Computed values

With SCAN, we obtain for neutral V_Ga (site 1 of 3) in Ga5AlP2Sb4 [P1] (24-atom supercell, referenced to the pure elements) (remark: doubtful: it includes the strain energy of another functional's geometry) a defect formation energy of 2.55 eV.
Calculations on Ta_Ga in Ga2Te5 [I4/m] (1 of 8 replaced) with hybrid DFT (HSE06) (remark: doubtful: it includes the strain energy of another functional's geometry) yield a substitution energy E_sub of 1.98 eV.
With EV93, we obtain for the (101) facet of PtNi8 [I4/mmm] (12.8 Å slab) an average DOS within approximately ±0.2 eV of the Fermi level of 1.510 states/eV per atom, a spin polarisation in the vicinity of the Fermi level of -79.35 % and a maximum local spin moment of 0.802 μB.
With PBEsol+D3, we obtain for the (010) surface of SrAu2SnS4 [I222] (15.2 Å film) (remark: doubtful: it includes the strain energy of another functional's geometry) a specific surface energy of 0.69 J/m2.
With B3PW91, we obtain for Al5B20CN24 [P1] a calculated maximum gap around the Fermi energy of 2.912 eV, a calculated electronic gap between occupied and empty levels of 1.853 eV and a maximum local spin moment of 0.324 μB.
With GW (G0W0@r2SCAN), we obtain for AgHg2AlSe4 [I-42m] a calculated maximum gap around the Fermi energy of 0.562 eV and a calculated electronic gap between occupied and empty levels of 0.562 eV.
Calculations on neutral H_i in Ba3Se2Po [P-3m1] (periodic cell with 24 atoms) with optB88-vdW (remark: doubtful: the moment doesn't fit the electron count, so bands are partly filled on this k-mesh) yield a calculated maximum gap around the Fermi energy of 0.443 eV and a calculated electronic gap between occupied and empty levels of 0.000 eV.
Calculations on Ti_Cu in delafossite LaCuO2 (1 of 8 replaced) with r2SCAN+rVV10 (remark: doubtful: differences from other cells or methods may come from unequal k-meshes, smearings or other settings) yield a maximum local spin moment of 1.211 μB.
Calculations on the (11-20) facet of HgAsP [R3m] (5.1 Å slab) with GW (G0W0@PBE) yield a calculated band gap of 1.53 eV.
With DFT (r2SCAN), we obtain for the (010) surface of Rb4IrO4 [C2/m] (6.5 Å film) a valence band maximum below the vacuum level of 1.45 eV.
Calculations on SrZnBiF [P4/nmm] with DFT (r2SCAN) yield a cell volume per atom of 22.8 Å³ per atom.
Calculations on BaPt2CuAu2 [Cccm] with PET-OMAD-S (machine-learned potential) yield a ΔE_f of -0.35 eV/atom.
Calculations on the (100) surface of Ca2Pd2Bi [P4/mbm] (7.8 Å film) with DFT (PBEsol) (remark: doubtful) yield an average DOS within approximately ±0.2 eV of the Fermi level of 0.386 states/eV per atom.
Calculations on Pb2Sn2TeS3 [P4/mmm] with DFT (PBEsol) yield a C44 of 16.67 GPa, a maximum phonon frequency at Γ (simulation cell) of 135.8 1/cm, a Poisson's ratio (Voigt–Reuss–Hill average) of 0.276, a polycrystalline longitudinal sound velocity of 3.776 km/s, a speed of sound (shear waves, polycrystal) of 2.102 km/s and a Debye characteristic temperature from elastic data of 232.7 K.
Calculations on Ba4Al4P4ON [Cmmm] with DFT (r2SCAN) yield an average DOS within approximately ±0.4 eV of the Fermi level of 0.314 states/eV per atom and a mixing energy relative to Ba2Al2P2O and Ba2Al2P2N in the I4/mmm structure of -13.19 meV/atom.
Calculations on Cu_Zn in Be3ZnSe4 [P-43m] (1 of 8 replaced) with r2SCAN+D3(BJ) yield a M_tot per cell of 1 μB and a maximum local spin moment of 0.290 μB.
Calculations on neutral Hf_Sc in ScHf2Pt2 [P4/mbm] (periodic cell with 30 atoms) with HISS yield an average DOS within approximately ±0.4 eV of the Fermi level of 0.634 states/eV per atom.
With HSE03, we obtain for a two-dimensional structure of Mo4ReS8Se2 [Cm] (2-layer-thick film) a work function of 4.10 eV.
Calculations on Pb substituting for Li (6-fold site) in Li4NCl [C2/m] (under -1.5% of biaxial strain in the (10-10) plane (on the ordered crystal's own axes), 1 in 16) with HSE06@PBE yield a calculated electronic gap between occupied and empty levels of 0.843 eV, a M_tot per cell of 1 μB and a maximum local spin moment of 0.116 μB.
With hybrid DFT (HSE06), we obtain for the (11-20) facet of TiNbMo4Ru2 [R-3m] (11.0 Å slab) (remark: doubtful: it includes the strain energy of another functional's geometry) a specific surface energy of 2.65 J/m2.
Calculations on P_N in LaNiN [P42/mmc] (1 of 8 replaced) with HSE12s yield an average DOS within approximately ±0.4 eV of the Fermi level of 0.126 states/eV per atom.
With optPBE-vdW, we obtain for the (11-20) facet of SrNiCuSi [R3m] (6.1 Å slab) an average DOS within approximately ±0.2 eV of the Fermi level of 0.749 states/eV per atom.
Calculations on the (100) facet of LaOsGe3 [I4mm] (8.8 Å slab) with WC (remark: doubtful) yield an average DOS within approximately ±0.2 eV of the Fermi level of 0.534 states/eV per atom.
With v2-sregTM, we obtain for Na_Ti (15-fold site) in Mn5Si3-type Ti5Si3 (1 of 20 replaced) an average DOS within approximately ±0.4 eV of the Fermi level of 0.681 states/eV per atom.